Simulation summary

HSE06 predicts that Ta on Si's site in 4H-SiC (P63mc) (on the 2a site with 4 C neighbours at a mean 1.88 Å) (remark: spin-orbit coupling matters here, and is left out; less sure for a partly filled d or f shell; a lower state may be missing; a charge may not be stable; the host's gap may be too narrow) has a transition level above valence band (0/-1) of 3.11 eV and a transition level below conduction band (0/-1) of 0.03 eV.